Calculated properties

MnFe2Pt2Pd5 (space group P4mm)
functional: LDA
D(E) averaged from about 0.2 eV below to about 0.2 eV above EF: 1.053 states/eV per atom
spin polarization near the Fermi level: -26.88 %
largest atomic spin magnetic moment: 3.767 Bohr magnetons

ZrNi2Sb (space group P6_3/mmc)
functional: HSE12
D(E) averaged from about 0.2 eV below to about 0.2 eV above EF: 0.409 states/eV per atom

Sn2Te3 (space group R-3m)
functional: LDA
D(E) averaged from about 0.2 eV below to about 0.2 eV above EF: 0.396 states/eV per atom

Ni2CuSn (space group P4/mmm), keeping the Pd2CuSn lattice
functional: r2SCAN
D(E) averaged from about 0.2 eV below to about 0.2 eV above EF: 0.594 states/eV per atom
Fermi-surface average of vF: 4.471 10⁵ m/s
Hill-averaged shear modulus GH: 33.95 GPa
isotropic Young's modulus in the Voigt–Reuss–Hill (VRH) scheme: 86.21 GPa
c11: 101.2 GPa
c12: 41.69 GPa

FeRh2Al3 (space group P4/mmm), under +5.4% shear between [100] and [001]
functional: rSCAN
D(E) averaged from about 0.2 eV below to about 0.2 eV above EF: 0.359 states/eV per atom

Mo4InAlC2 (space group P-6m2)
functional: PBEsol
D(E) averaged from about 0.2 eV below to about 0.2 eV above EF: 0.559 states/eV per atom

YRu2Cu3 (space group P6/mmm)
functional: PBEsol+SOC
D(E) averaged from about 0.2 eV below to about 0.2 eV above EF: 0.870 states/eV per atom

UPtSn (space group P-62m)
functional: BLYP+SOC
D(E) averaged from about 0.2 eV below to about 0.2 eV above EF: 1.808 states/eV per atom
largest atomic spin magnetic moment: 2.003 Bohr magnetons
maximum absolute m_orb over all atomic sites: 2.447 Bohr magnetons